{"compound": "Al4TiGeO10", "space_group": "Amm2", "system": "neutral Al vacancy (site 2 of 2), 48-atom cell", "method": "DFT-HSE06", "calculated widest gap near the Fermi level [eV]": 2.069, "calculated gap between filled and empty levels [eV]": 2.069, "net spin moment of the cell [μB]": 3, "largest spin moment on one atom [μB]": 0.763}